First-principles data

At the r2SCAN + T-matrix and Boltzmann transport level, W on Al's site in alpha-Al2O3 in R-3c (charge +3, no free-carrier scattering, averaged over directions) (remark: this method missed its lab check on dopants that give free carriers; the defect's scattering is probably a little low) shows a threshold defect concentration (lowering the lattice thermal conductivity at 300 K by 10%) of 1e+19 cm⁻³ and a threshold defect concentration (lowering the lattice thermal conductivity at 300 K by 50%) of 1.7e+20 cm⁻³.

At the HSE06 (partly with r2SCAN force constants) + T-matrix and Boltzmann transport level, a Sn_{Ga} center in α-Ga2O3 in #167 (q = +1, w/o free-carrier scattering, directional avg.) (remark: the same calculation in r2SCAN missed its lab check on dopants that give free carriers; the defect's scattering is probably a little low) shows a threshold defect concentration (lowering the lattice thermal conductivity at 300 K by 10%) of 3.4e+20 cm⁻³.

According to HSE06 (partly with r2SCAN force constants) + T-matrix and Boltzmann transport, a Na_{i} center in As1 Ga1 (charge state +1, free-carrier scattering neglected) (remark: the same calculation in r2SCAN missed its lab check on dopants that give free carriers; the defect's scattering is probably a little low) has a threshold defect concentration (lowering the lattice thermal conductivity at 300 K by 10%) of 2.5e+19 cm⁻³ and a threshold defect concentration (lowering the lattice thermal conductivity at 300 K by 50%) of 4.9e+20 cm⁻³.

At the HSE06 (partly with r2SCAN force constants) + T-matrix and Boltzmann transport level, a N_{O} center in bixbyite In2O3 (uncharged, spin magnetic moment 1 μ_B) (remark: the same calculation in r2SCAN missed its lab check; leaves out scattering by the defect's spin or reorientation) shows a threshold defect concentration (lowering the lattice thermal conductivity at 300 K by 10%) of 2.4e+20 cm⁻³.